DFT results

[DFT (LDA)] Ti-substituted Pbca Hf₀.₅Zr₀.₅O₂ (antipolar orthorhombic), Ti/(all cations) = 12.5%, in-plane cell vectors of the polar phase's (111) plane scaled by 0% biaxial strain, own orientation of lowest energy, one special quasi-random Hf₁₄Zr₁₄Ti₄O₆₄ cell (remark: not checked against measurements): shortest cell edge in the pseudocubic setting = 4.932 Å, second-longest pseudocubic lattice parameter = 4.983 Å, longest pseudocubic axis = 5.166 Å
[DFT-r2SCAN] Mo substituting for Ni at the Σ11 (113)[1-10] symmetric tilt grain boundary in fluorite NiSi2, one solute atom per 0.72 nm² (remark: not checked against measurements; the cut leaves faces that lie above the crystal's plain ones): Δ(2γ_int) per solute atom in the Rice-Wang model, solute at its most stable site on either fracture surface (negative = embrittling) = 0.61 eV, W_sep(segregated) − W_sep(clean), solute at the lowest-energy site on either fracture surface = 0.14 J m⁻², E(solute at its most stable site on either fracture surface) − E(solute substituted in bulk NiSi₂) = -0.09 eV
[DFT-r2SCAN] N_i point defect near the interface of a-HfO₂ on a-InGaZn₄O₇, 0.6 Å into the amorphous HfO2 from interface 2, bonded to 3 O at charge +5, bonded to 1 Hf + 1 In + 1 O + 1 Zn at charge -1 (remark: one site in one model; shallow levels aren't counted; includes a wider rearrangement of the stack; its depth differs with its charge): equilibrium charge state for E_F = E_VBM of a-InGaZn₄O₇ = 5 e, stable charge state with the Fermi level at the conduction band minimum of a-InGaZn₄O₇ = 2 e
[ωB97X-D3(BJ)] gaseous ScH(iPr)2⁻, doublet, rearranged, anion of: hydridodiisopropylscandium: closest Sc-H distance = 1.919 Å, closest Sc-C distance = 2.242 Å